{"formula": "model of the native oxide film on cobalt, wurtzite CoO(0001) with bridging OH at a surface density of 5.7 nm⁻²", "case": "reaction O-H* + Ru(tmm)(CO)3 → O-Ru(CO)3(tmm·H)* (Ru(tmm)(CO)3 = tricarbonyl(trimethylenemethane)ruthenium) at a full inhibitor layer of ethanol (bound by EtOH + OH* → C2H5O* + H2O; 5.7 per nm²), less one molecule per cell,, surface cell area 1.40 nm²", "xc": "r²SCAN+rVV10", "remark": "not checked against measurements; a product has no bond to the surface, and might desorb; a surface atom is drawn up, over an unknown barrier; other bonds change too", "reaction energy with the products still adsorbed, referenced to the separated reactants [eV]": 1.17}
{"formula": "methylated amorphous SiO2 (a model of SiOCH), with 2.8 Si-CH3 and 1.4 OH per nm², carrying the product of O-H* + Mo(cht)(CO)3 → O-Mo(CO)3(cht·H)*", "case": "reaction Mo(CO)3(cht·H)* + H2 → Mo(CO)2(cht·H)(H2)* + CO, surface cell area 1.45 nm²", "xc": "HSE06-D3(BJ)//r²SCAN+rVV10", "remark": "not checked against measurements; one patch of a glass that a learned potential made; the precursor's own reaction is doubtful; the slab may have a lower form", "reaction energy with the products still adsorbed, referenced to the separated reactants [eV]": 0.63, "E(separated products) − E(separated reactants) [eV]": 0.88, "ΔE_des (gaseous product) [eV]": 0.25}
{"formula": "TiN(111) + 1 ML O (next-layer N sites) + 1/3 ML H (on O)", "case": "reaction O-H* + Mo(NtBu)2(NMe2)2 → O-Mo(NtBu)2(NMe2)* + HNMe2 (with further changes of bonds; Mo(NtBu)2(NMe2)2 = bis(tert-butylimido)bis(dimethylamido)molybdenum), surface cell area 1.62 nm²", "xc": "optB88-vdW//r²SCAN+rVV10", "remark": "not checked against measurements; a structure isn't fully relaxed; other bonds change too", "reaction energy with the products still adsorbed, referenced to the separated reactants [eV]": -2.77, "ΔE_des (gaseous product) [eV]": 0.77}
{"formula": "amorphous WO3, OH coverage 4.1 nm⁻² (native WOx model)", "case": "reaction O-[C6H11]* + HfCl4 → O-HfCl3* + [C6H11]Cl at a full inhibitor layer of 3-hexyne (bound by hexyne + H* → C6H11*; 2.7 per nm²), less one molecule per cell,, surface cell area 1.46 nm²", "xc": "rev-vdW-DF2//r²SCAN+rVV10", "remark": "not checked against measurements; one patch of a glass that a learned potential made; other bonds change too", "reaction energy with the products still adsorbed, referenced to the separated reactants [eV]": -0.71, "E(separated products) − E(separated reactants) [eV]": -0.20}
{"formula": "bare Cu(111)", "case": "reaction [C3H7O]* + HfCl4 → Cl* + [C3H7O]HfCl3 at a full inhibitor layer of isopropanol (bound by iPrOH → C3H7O* + ½ H2; 3.4 per nm²), 1.48 nm² cell", "xc": "optB88-vdW//r²SCAN+rVV10", "remark": "not checked against measurements", "E(separated products) − E(separated reactants) [eV]": -0.91}
{"formula": "β-Si3N4(0001) with 6.0 OH and 6.0 NH per nm², carrying the product of O-H* + RuCpEt(CO)2 → O-Ru(C5H5)(CO)2* + C2H6", "case": "reaction Ru(C5H5)(CO)2* + H2 → RuH(C5H5)(CO)2* + H* (with that H on an atom that held the fragment), 1.50 nm² cell", "xc": "optB88-vdW//r²SCAN+rVV10", "remark": "not checked against measurements; a product has no bond to the surface, and might desorb; other bonds change too; the slab has a lower form", "reaction energy before product desorption, relative to the separated reactants, with the surface annealed [eV]": -0.55}
{"formula": "bare Pt(111) surface", "case": "reaction [C4H10O3P]* + Ru(tmm)(CO)3 → [C4H10O3P]Ru(tmm)(CO)2* + CO (Ru(tmm)(CO)3 = tricarbonyl(trimethylenemethane)ruthenium) at a full inhibitor layer of butylphosphonic acid (bound by BuPO3H2 → PC4H10O3* + ½ H2; 4.8 per nm²), surface cell area 1.67 nm²", "xc": "rev-vdW-DF2//r²SCAN+rVV10", "remark": "not checked against measurements", "reaction energy with the products still adsorbed, referenced to the separated reactants [eV]": 1.20, "E(separated products) − E(separated reactants) [eV]": 1.21}
{"formula": "amorphous MoO3 with 4.1 OH per nm² (a model of molybdenum's native oxide)", "case": "reaction Hf(MeCp)2Me2 → HfC13H17* + CH3* (Hf(MeCp)2Me2 = dimethylbis(methylcyclopentadienyl)hafnium), 1.46 nm² cell", "xc": "HSE06-D3(BJ)//r²SCAN+rVV10", "remark": "not checked against measurements; its electronic state is in doubt; one patch of a glass that a learned potential made; the path was followed in a higher electronic state; the product isn't quite the equation's", "reaction energy with the products still adsorbed, referenced to the separated reactants [eV]": -2.99}
{"formula": "bare W(110)", "case": "reaction Mo(NtBu)2(NMe2)2 → Mo(NtBu)2(NMe2)* + NMe2* (Mo(NtBu)2(NMe2)2 = bis(tert-butylimido)bis(dimethylamido)molybdenum) at a full inhibitor layer of aniline (bound by aniline → C6H6N* + ½ H2; 2.7 per nm²), less one molecule per cell,, 1.48 nm² cell", "xc": "optB88-vdW//r²SCAN+rVV10", "remark": "not checked against measurements", "reaction energy with the products still adsorbed, referenced to the separated reactants [eV]": -1.32}
{"formula": "bare Mo(110) surface", "case": "reaction C2F3O* + H2 → C2HF3O + H* at a full inhibitor layer of CF3COOH (bound by CF3COOH → C2OF3* + O* + ½ H2; 3.9 per nm²), surface cell area 1.54 nm²", "xc": "r²SCAN+rVV10", "remark": "this method missed its lab check on layers' densities and losses", "reaction energy with the products still adsorbed, referenced to the separated reactants [eV]": -0.67, "E(separated products) − E(separated reactants) [eV]": 1.40, "ΔE_des (gaseous product) [eV]": 2.07}
{"formula": "4H-SiC(0001) slab with every top-layer silicon atom terminated by one OH group", "case": "reaction O-H* + Hf(NEtMe)4 → O-Hf(NEtMe)3* + HNEtMe (Hf(NEtMe)4 = tetrakis(ethylmethylamido)hafnium), surface cell area 1.80 nm²", "xc": "r²SCAN+rVV10", "remark": "not checked against measurements; on the hexagonally stacked one of this polytype's two terraces", "E(separated products) − E(separated reactants) [eV]": -1.43, "ΔE_rxn (separated reactants → separated products, surface annealed) [eV]": -1.93}
{"formula": "bare cubic TaN(100), distorted", "case": "reaction pyridine → C5H4N* + H* (by C-H scission, with the H going to the surface's N), surface cell area 1.54 nm²", "xc": "optB88-vdW//r²SCAN+rVV10", "remark": "not checked against measurements; a structure isn't fully relaxed; its electronic state is in doubt; the ideal slab's distortion is peculiar to this cell", "reaction energy before product desorption, relative to the separated reactants, with the surface annealed [eV]": -1.31}
{"formula": "amorphous Al2O3 with 7.2 OH per nm²", "case": "reaction MoCl5 → MoCl4* + Cl* at a full inhibitor layer of pinacolborane (bound by HBpin + H* → BC6H12O2* + H2; 2.7 per nm²), less one molecule per cell,, 1.11 nm² cell", "xc": "HSE06-D3(BJ)//r²SCAN+rVV10", "remark": "not checked against measurements; one patch of a glass that a learned potential made; the slab has a lower form", "reaction energy with the products still adsorbed, referenced to the separated reactants [eV]": -0.81}
{"formula": "amorphous HfO2 film surface with an areal OH density of 6.7/nm²", "case": "reaction [C6H6N]* + Hf(NO3)4 → NO3* + [C6H6N]Hf(NO3)3 at a full inhibitor layer of aniline (bound by aniline + OH* → C6H6N* + H2O; 4.2 per nm²), less one molecule per cell,, surface cell area 1.19 nm²", "xc": "r²SCAN+rVV10", "remark": "not checked against measurements; in the adsorbed product the ligand only bridges to the surface; one patch of a glass that a learned potential made", "reaction energy with the products still adsorbed, referenced to the separated reactants [eV]": -0.70}
{"formula": "hexagonal-phase La2O3(0001) hydroxylated to 10.0 OH groups/nm²", "case": "reaction O-H* + HfCl4 → O-HfCl3* + HCl at a full inhibitor layer of aniline (bound by aniline + OH* → C6H6N* + H2O; 3.3 per nm²), less one molecule per cell,, surface cell area 1.20 nm²", "xc": "HSE06-D3(BJ)//r²SCAN+rVV10", "remark": "not checked against measurements; the slab has a lower form; the surface has many forms, and lower ones may exist", "E(separated products) − E(separated reactants) [eV]": -1.74}
{"formula": "Si0.5Ge0.5(100)(2×1) at 1 ML H coverage (one H on each dimer atom)", "case": "reaction Si-H* + Ru(EtCp)2 → Si-Ru(EtCp)* + EtCpH (Ru(EtCp)2 = bis(ethylcyclopentadienyl)ruthenium), surface cell area 1.22 nm²", "xc": "r²SCAN+rVV10", "remark": "not checked against measurements; one random arrangement of the alloy", "reaction energy with the products still adsorbed, referenced to the separated reactants [eV]": 0.89, "E(separated products) − E(separated reactants) [eV]": 2.16, "ΔE_des (gaseous product) [eV]": 1.27}
{"formula": "Si(100)-(2×1), with one H on each dimer atom", "case": "reaction Ru(acac)2(CO)2 → RuC12H14O6* (in which the surface's Si-Si bond parts; Ru(acac)2(CO)2 = bis(acetylacetonato)dicarbonylruthenium), 2.36 nm² cell", "xc": "ωB97M-V//r²SCAN+rVV10", "remark": "not checked against measurements", "reaction energy with the products still adsorbed, referenced to the separated reactants [eV]": -0.06}
{"formula": "bare Co(0001)", "case": "reaction [C5H14NSi]* + CoCp(CO)2 → C5H5* + [C5H14NSi]Co(CO)2* (CoCp(CO)2 = dicarbonyl(cyclopentadienyl)cobalt) at a full inhibitor layer of (dimethylamino)trimethylsilane (bound by SiMe3(NMe2) → SiC5H14N* + ½ H2; 2.0 per nm²), less one molecule per cell,, 1.47 nm² cell", "xc": "rev-vdW-DF2//r²SCAN+rVV10", "remark": "not checked against measurements", "reaction energy with the products still adsorbed, referenced to the separated reactants [eV]": -2.15}
{"formula": "bare Ru(0001) surface", "case": "reaction [C6H5O]* + Hf(NMe2)4 → NMe2* + [C6H5O]Hf(NMe2)3* (Hf(NMe2)4 = tetrakis(dimethylamido)hafnium) at a full inhibitor layer of phenol (bound by phenol → C6H5O* + ½ H2; 2.5 per nm²), surface cell area 1.57 nm²", "xc": "rev-vdW-DF2//r²SCAN+rVV10", "remark": "not checked against measurements", "reaction energy with the products still adsorbed, referenced to the separated reactants [eV]": -0.24}
{"formula": "bare NiSi(010) slab cut from the Pnma cell with b as its shortest edge", "case": "reaction Ru(EtCp)2 → C14H17Ru* + H* (by C-H scission; Ru(EtCp)2 = bis(ethylcyclopentadienyl)ruthenium) at a full inhibitor layer of aniline (bound by aniline → C6H6N* + H*; 2.7 per nm²), surface cell area 1.13 nm²", "xc": "r²SCAN+rVV10", "remark": "not checked against measurements; the slab has a lower form", "reaction energy with the products still adsorbed, referenced to the separated reactants [eV]": -0.85}
{"formula": "rutile SnO2(110), hydroxylated (terminal OH: 4.7 nm⁻², bridging OH: 4.7 nm⁻²)", "case": "reaction O-[C3H9Si]* + MoO2Cl2 → O-MoOCl2(O[C3H9Si])* at a full inhibitor layer of (dimethylamino)trimethylsilane (bound by SiMe3(NMe2) + H* → SiC3H9* + C2H7N; 2.3 per nm²), less one molecule per cell,, surface cell area 1.29 nm²", "xc": "rev-vdW-DF2//r²SCAN+rVV10", "remark": "not checked against measurements; sensitive to the slab's thickness", "reaction energy with the products still adsorbed, referenced to the separated reactants [eV]": -0.52}
{"formula": "AlN(0001), with NH2 on three in four of the top Al atoms and NH3 on the rest, carrying the product of N-H* + Ru(EtCp)(dmpd) → N-Ru(EtCp)* + Hdmpd", "case": "reaction Ru(EtCp)* + H2 → RuH* + EtCpH, 1.00 nm² cell", "xc": "optB88-vdW//r²SCAN+rVV10", "remark": "not checked against measurements; the polar slab has an unscreened field; the precursor's own reaction is doubtful", "reaction energy with the products still adsorbed, referenced to the separated reactants [eV]": 0.87}